| crystal | case | functional | remark | result |
|---|---|---|---|---|
| Si(CH₃)(OH)/Ru(0001) | - | rev-vdW-DF2 | this method missed its lab check | ΔE_form (ref. CH₄(g), SiH₄(g), H₂O(g), H₂(g)) -2.28 eV |
| MoBr₂ adsorbed on Mo(110) with an B precoverage of 23.2 nm⁻² | slab cell with a surface area of 1.12 nm² | RPBE//rev-vdW-DF2 | the same calculation in rev-vdW-DF2 missed its lab check on clean surfaces | formation energy relative to Mo(s), HBr(g) and H₂(g) -3.18 eV; E_ads − E_ads(clean surface), positive if weaker -0.71 eV |
| F interstitial in low-density amorphous InGaZnO₄ (5.53 g/cm³) | site occupied as fluoride at defect charge -1, F sitting 1.97 and 2.38 Å from two Zn cations and 2.29 Å from one In, electron chemical potential at the CBM, ½F₂ reference state | HSE06 | a learned potential made the glass; not checked against measurements; one site in one model | formation energy in charge state -1 -3.01 eV |